DFT results

r2SCAN+rVV10 run on a-SiO2 with a surface OH coverage of 4.1 per nm², reaction Mo(CO)6 → Mo(CO)5* + CO at a full inhibitor layer of butanoic acid (bound by nPrCOOH + OH* → C4H7O2* + H2O; 3.4 per nm²), 1.45 nm² periodic slab model (remark: not checked against measurements; one patch of a glass that a learned potential made; the slab has a lower form) finished: transition-state energy relative to the separated reactants = 0.95 eV, Ea from the adsorbed state = 1.49 eV, ETS(inhibited) − ETS(uninhibited), each at its best site = 0.58 eV, reaction energy from the separated reactants to the adsorbed products = 0.50 eV, E(separated products) − E(separated reactants) = 0.78 eV